In(CH3)3 adsorbate on the bare Ni(100) surface, coverage 1.04 per nm², reacted: split into InCH3 (on Ni) and 2 × CH3 (on Ni), 2 In-C bonds opened by r2SCAN+rVV10 (remark: this method missed its lab check; other products may be lower) → reactive adsorption energy from the gas (negative if exothermic) -3.38 eV
C-doped InAlP$_{2}$ (P-4m2, 6.25% of In sites substituted, 6.8×10²⁰ cm⁻³), ordered alloy host, neutral dopants in a periodic supercell, lattice fixed at undoped r2SCAN values, C$_{s}$ site, without spin-orbit coupling by r²SCAN (remark: not checked against measurements; another form is close in energy, and other methods may prefer it) → computed mean energy of the minority-spin impurity band in the gap (above the valence band edge) 1.46 eV, computed bottom of the minority-spin impurity band in the gap (above the valence band edge) 1.38 eV, computed top of the minority-spin impurity band in the gap (above the valence band edge) 1.52 eV, filling of the minority-spin impurity band in the gap 0.0 %, share on C of the minority-spin impurity band in the gap 33 %, share on C's neighbors of the minority-spin impurity band in the gap 19 %
Cu(111) surface reaction Cp → cyclo[CCHCHCHCH] + H (all species adsorbed) by RPBE//rev-vdW-DF2 → activation barrier from the adsorbed reactant 1.89 eV
amorphous In-Ga-Zn oxide (In:Ga:Zn = 3:1:1), O atom (bonded to 4 In; 3.32 Å from the defect) at an O vacancy with one H 4.0 Å away (charge -1; as H on metal; the missing O was bonded to 2 In and 2 Zn; the metals nearest to the vacant site are Ga at 1.6 Å, In at 1.6 Å, Zn at 2.1 Å, Ga at 3.2 Å and Zn at 3.4 Å) by r²SCAN (remark: not checked against measurements; a learned potential made the glass; it may ionize in a larger cell; metals trap two of the electrons, and in HSE06 such forms are almost never as stable as charge +1; without the cell's charged background, about 0.2 eV higher per unit of positive charge; with the core hole its sign may differ) → initial-state O 1s binding-energy shift (relative to its element's mean in the defect-free film) -0.02 eV, initial-state O 1s binding-energy shift (relative to the same atom without the defect) -0.28 eV
intermetallic OsAl (space group Pm$\bar{3}$m), free-standing [100] nanowire (d = 0.96 nm), 16-atom Al$_{8}$Os$_{8}$ repeat unit by r²SCAN → share of the bulk's bonds lost in the ideal cut (bonds of up to 3.12 Å) 27 %, share of undercoordinated atoms in the ideal cut 75 %
4H-silicon carbide, nearest-neighbor N$_{i}$–Cl$_{C}$ pair, lowest-energy configuration for each charge state by DD-r2SCAN (remark: not checked against measurements) → relaxation volume (charge -1, Fermi level at the valence band top) 17.6 Å³, relaxation volume (charge -1, Fermi level at the conduction band bottom) 17.1 Å³, slope of the formation energy with tensile biaxial strain in the (001) plane (charge -1, Fermi level at the valence band top) -563 meV/%, slope of the formation energy with tensile strain under uniaxial stress along [100] (charge -1, Fermi level at the valence band top, minimum over orientations) -334 meV/%, slope of the formation energy with tensile strain under uniaxial stress along [100] (charge -1, Fermi level at the valence band top, maximum over orientations) -4 meV/%
one Ti atom replacing an N atom in the topmost plane of the TiN(100) surface, Ti shifts off the site during geometry optimization by BEEF-vdW on rescaled rev-vdW-DF2 geometries (remark: the same calculation in rev-vdW-DF2 missed its lab check on pure metals; magnetic, but relaxed without spin; metastable, as the impurity lies lower away from the site) → substitution energy (Ti taken from solid Ti, N returned to gaseous NH3 minus 3/2 H2) 4.41 eV
ferroelectric t-PbZr$_{0.5}$Ti$_{0.5}$O$_{3}$(001) (P4mm) between (001)-oriented silver plates with no voltage across them, 16 cation planes thick, ending in (Zr,Ti)O2 below and PbO above, ordered alloy, fcc Ag strained to fit the film, single domain, polarized away from the top interface by TASK on r2SCAN+rVV10 geometries (remark: not checked against measurements; an interface reacted) → out-of-plane electric field in the film (negative if it opposes the polarization) -4.1 MV/cm
ferroelectric t-PbZr$_{0.5}$Ti$_{0.5}$O$_{3}$(001) (P4mm) between (001)-oriented palladium plates with no voltage across them, 17 cation planes thick, ending in (Zr,Ti)O2, ordered alloy, fcc Pd strained to fit the film, abrupt single-domain model, at the interface that the polarization points away from by r2SCAN+rVV10 (remark: not checked against measurements) → areal density of contacts from the film's Ti to the electrode's Pd 12.6 per nm², shortest length of contacts from the film's Ti to the electrode's Pd 3.14 Å, mean length of contacts from the film's Ti to the electrode's Pd 3.14 Å
zirconium diboride (space group P6/mmm), Ti$_{i}$ by RPBE on r2SCAN geometries (remark: not checked against measurements; may not be converged with the cell's size) → solution energy (against bulk Ti) 10.85 eV
α-cristobalite SiO$_{2}$(101) with a trimethylsiloxy grafting density of 2.4 nm⁻² and 2.4 OH groups per nm², band of the symmetric C-H stretch of CH3 bonded to Si (5 modes per cell) at the reacting site after the step O-H* + SiMe3(NMe2) → O-SiMe3* + HNMe2, 1.6 nm² surface cell by rev-vdW-DF2 (remark: not checked against measurements; one of several forms of this termination; the product may have lower forms) → infrared intensity (per cell, field normal to the surface) 8.1 km/mol
corundum (aluminum oxide), nearest-neighbor O$_{i}$–Ge$_{Al}$ pair, charge 0, spin 1/2, about C1 symmetry, nucleus: O with 4 Al at 1.82 to 1.99 Å, 2.16 Å from the atom with the most spin by HSE06 (remark: this charge is never the stable one) → net p spin on the atom (in its PAW sphere) 0.036 electrons
Mg-doped BP (F-43m, 6.25% of B sites substituted, 2.7×10²¹ cm⁻³), neutral dopants in a periodic supercell, lattice constants fixed at the undoped r2SCAN values, -43m site symmetry by r²SCAN (remark: not checked against measurements) → mean nearest-neighbor distance of Mg 2.275 Å, displacement of Mg from the lattice site 0.00 Å, mean nearest-neighbor distance of the replaced atom in the undoped host 1.964 Å
gas-phase protolysis of the aluminum complex Al(CH$_{3}$CH(CH$_{3}$)O)(CH$_{3}$)$_{2}$ by CH$_{3}$CH$_{2}$OH to give Al(CH$_{3}$CH(CH$_{3}$)O)(CH$_{3}$CH$_{2}$O)(CH$_{3}$) + CH$_{4}$ by PW6B95-D3(BJ)//ωB97X-D3(BJ) → reaction enthalpy at 298 K -143.6 kJ/mol
the second intermediate in the aqueous cleavage of the Si-N bond of Si(NH2)(OH)2-NH2 (a cluster model of silicon nitride) by two HF, 3 further explicit waters, etchant at 1 mol/L, its parts already together, associative path; at this point: adduct by ωB97M-V/SMD//B3LYP-D4 → Si-N Wiberg bond order (bond to the leaving group) 0.45, intrinsic atomic orbital charge on the central Si 1.90 e, intrinsic atomic orbital charge on the leaving N -0.76 e, Si-F Wiberg bond order (new bond) 0.57
the reaction N2H4* → 2 NH2* on Ir(111) precovered with 3.1 acac per nm², 1.61 nm² cell, acac: acetylacetonate by r2SCAN+rVV10//rev-vdW-DF2 (remark: the same calculation in rev-vdW-DF2 missed its lab check on clean surfaces' barriers; the layer has a lower arrangement that the search missed; the search may have missed a lower arrangement of the layer; the clean surface's cell may differ in width) → energy of the transition state less that on the clean surface, both relative to the gas 0.43 eV
gaseous IrBr(CO)3, name: bromotricarbonyliridium by binary-encounter-Bethe (BEB) theory on G0W0 levels//ωB97X-D3(BJ) (remark: not checked against measurements) → electron-impact ionization rate coefficient (Maxwellian electrons, kT = 2 eV) 7.4e-16 m³/s, electron-impact ionization rate coefficient (Maxwellian electrons, kT = 3 eV) 5.2e-15 m³/s, electron-impact ionization rate coefficient (Maxwellian electrons, kT = 5 eV) 2.9e-14 m³/s, electron-impact ionization rate coefficient (Maxwellian electrons, kT = 10 eV) 1.4e-13 m³/s
antiparallel bilayer of GaSe-type InS sliding from AbbA BaaB to AbbA CbbC stacking, stacking sequence read from the bottom up, capital letters denote anions by r2SCAN+rVV10 (remark: not checked against measurements) → interlayer binding energy (in AbbA BaaB stacking) 15.19 meV/Å², sliding barrier (out of AbbA BaaB stacking) 21.17 meV per unit cell, sliding barrier per area (out of AbbA BaaB stacking) 1.644 meV/Å², sliding barrier (out of AbbA CbbC stacking) 16.27 meV per unit cell, peak interlayer shear stress (out of AbbA BaaB stacking) 343 MPa
bare (110)-oriented tantalum surface, ordered monolayer of the alcohol C12H26O (R-OH → RO* + ½ H2, R = dodecyl) by rev-vdW-DF2 (remark: not checked against measurements; a small difference, which magnifies errors) → reaction energy per added molecule (on going from 3.72 to 4.35 per nm², negative if favourable) -2.9 eV, reaction energy per added molecule (on going from 4.35 to 5.21 per nm², negative if favourable) -2.6 eV
indium(III) phosphide, nearest-neighbor O$_{P}$–N$_{P}$ pair, charge 0, spin 1/2, about Cs symmetry, nucleus: In with 1 N at 2.23 Å and 3 P at 2.58 to 2.59 Å, 3.72 Å from the atom with the most spin by HSE06 (remark: the isotropic part lacks core polarization) → principal ¹¹⁵In hyperfine value (smallest in size) 164 MHz, principal ¹¹⁵In hyperfine value (middle in size) 166 MHz, principal ¹¹⁵In hyperfine value (largest in size) 190 MHz
a-HfO$_{2}$ (6.7 F/nm²), Si atom (in Cl5Si2; bonded to 2 Cl and Si, and to F of the surface) of reacted Si2Cl6 (split into Cl5FSi2 (with F from the slab, on Hf) and Cl (on Hf)), adsorption density 0.84 nm⁻² by r2SCAN on r2SCAN+rVV10 geometries (remark: one small patch, and a learned potential made the glass; the surface is metastable, as it has a lower form; other products may be lower) → Bader charge of Si (ground state) 2.14 e, Bader charge of Si (with the core hole, counting its charge) 1.67 e, adsorbate's gain of Bader electrons with the core hole (which overstates the charge transfer) 0.20
Ru (space group P63/mmc), Cl-F pair (Cl off-centre on a vacant Ru site and F off-centre on a vacant Ru site), 96-site supercell, 4.37 Å apart, on lattice sites 4.27 Å apart, sharing no host neighbours, Cl beside 3 Ru, F beside 3 Ru by r²SCAN → change in the relaxation volume on pairing 0.7 Å³, largest displacement of a host atom 0.10 Å, Bader charge of Cl -0.46 e, shortest Cl-Ru distance 2.26 Å, displacement of Cl off the lattice site 0.64 Å, Bader charge of F -0.68 e
zinc-doped ZrO$_{2}$ in the polar Pca2_1 phase, Zn on 3.12% of cation sites with compensating V_O on 1.56% of O sites, (111)-oriented film at 0% epitaxial strain, biaxial, one Zr$_{31}$ZnO$_{63}$ special quasirandom structure, uniform switching in which polar layers become spacers and vice versa by r2SCAN+rVV10 → volume per cation site (at the transition state) 34.02 Å³, computed band gap (at the transition state) 4.2 eV
silicon, nearest-neighbor Cr$_{i}$–Au$_{Si}$ pair, lowest-energy configuration for each charge state by DD-r2SCAN (remark: the spin is unsure) → relaxation volume (charge +1, Fermi level at the valence band top) 10.3 Å³, relaxation volume (charge +1, Fermi level at the conduction band bottom) 7.6 Å³, slope of the formation energy with tensile biaxial strain in the (001) plane (charge +1, Fermi level at the valence band top) -80 meV/%, slope of the formation energy with tensile strain under uniaxial stress along [110] (charge +1, Fermi level at the valence band top, minimum over orientations) -50 meV/%, slope of the formation energy with tensile strain under uniaxial stress along [110] (charge +1, Fermi level at the valence band top, maximum over orientations) -26 meV/%
wurtzite GaN (space group P63mc), Li on Ga's site, charge -2, C3v symmetry, local vibrational mode: the 3rd highest of 7, 2-fold degenerate, in a phonon gap by r²SCAN → share of the mode's kinetic energy (on the defect's Li) 0.57, share of the mode's kinetic energy (on an N 2.02 Å from the defect's Li, the highest in share of 3 such) 0.13, share of the mode's kinetic energy (on an N 2.02 Å from the defect's Li, the 2nd highest in share of 3 such) 0.11, share of the mode's kinetic energy (on an N 2.02 Å from the defect's Li, the 3rd highest in share of 3 such) 0.08
CH2C(CH)CH2 adsorbed on Al-terminated NiAl(100) by r2SCAN+rVV10//rev-vdW-DF2 (remark: the same calculation in rev-vdW-DF2 missed its lab check) → formation energy (against CH4(g) and H2(g)) 2.42 eV
wurtzite AlN (space group P63mc), Zr on Al's site next to interstitial N, charge 0 by r²SCAN (remark: such values missed their lab check, which had only other elements) → initial-state Al 2p binding-energy shift from the perfect crystal (one atom 2.4 Å from the defect's centre) -0.13 eV, initial-state Al 2p binding-energy shift from the perfect crystal (one atom 2.5 Å from the defect's centre) -0.44 eV, initial-state Al 2p binding-energy shift from the perfect crystal (one atom 2.9 Å from the defect's centre) -0.03 eV, initial-state Al 2p binding-energy shift from the perfect crystal (one atom 3.0 Å from the defect's centre) -0.45 eV, initial-state Al 2p binding-energy shift from the perfect crystal (one atom 3.6 Å from the defect's centre) 0.03 eV, initial-state Al 2p binding-energy shift from the perfect crystal (one atom 3.8 Å from the defect's centre) 0.16 eV
gallium(III) phosphide, nearest-neighbor S$_{P}$–O$_{P}$ pair, charge +1, spin 1/2, about Cs symmetry, nucleus: P with 4 Ga at 2.35 to 2.37 Å, 2.37 Å from the atom with the most spin, mean of 2 alike by HSE06 (remark: this charge is never the stable one; the isotropic part lacks core polarization) → isotropic ³¹P hyperfine coupling a 130 MHz, axial ³¹P hyperfine coupling b (A∥ = a + 2b) 25.9 MHz
β-Si$_{3}$N$_{4}$(0001) surface with 6.0 NH$_{2}$ and 6.0 NH groups per nm², C atom (in C5H4F3O2, which has no bond to the surface; bonded to O and 2 C; one of 2 alike) of reacted trifluoroacetylacetone (enol) (split into C5H4F3O2 (with no bond to the surface) and H (on N)), adsorption density 0.67 nm⁻² by HSE06 ΔSCF on r2SCAN+rVV10 geometries (remark: its lab check passed, but had no case like this; other products may be lower) → core-level C 1s binding energy (from the vacuum level of the adsorbate-free surface, calibrated to one measured line) 291.00 eV
magnesia, nearest-neighbor V$_{O}$–B$_{Mg}$ pair, charge +2, Cs symmetry, local vibrational mode: the highest of 4 by PBEsol at r2SCAN's lattice (remark: its lab check passed, but had no case like this) → harmonic wavenumber 1140 cm-1
SiH$_{3}$N(CH$_{3}$)$_{2}$_ads → N(CH$_{3}$)$_{2}$_ads + SiH$_{3}$_ads on ScSi(010) (Sc/Si-term., c < a < b) by RPBE//rev-vdW-DF2 (remark: the saddle has no imaginary mode on a rigid slab) → activation barrier from the adsorbed reactant 0.08 eV, energy of the transition state relative to the gas-phase reactant -0.53 eV
aqueous reaction Si(OH)F$_{2}$-NHSiH$_{3}$ + H$_{3}$PO$_{4}$ + H$_{3}$O⁺ (Si–N cleavage, silicon nitride cluster model), associative mechanism, not the lowest pathway located, 3 additional explicit waters, preformed etchant complex at 1 mol/L by LC-ωPBE-D3(BJ)/SMD//B3LYP-D4 (remark: this method missed its lab check; rough, as a constrained structure stands in for a saddle; ωB97M-V's Si-N barriers are far below those from measured etch rates) → Gibbs energy barrier at 25 °C (largest rise from the reactants or any minimum reached first) 53.7 kJ/mol